DFT results

formula	symmetry	method	E_surf [J m-2]
tetragonal AlC₂P (112) surface	I4̄2d, #122	DFT-r2SCAN	2.85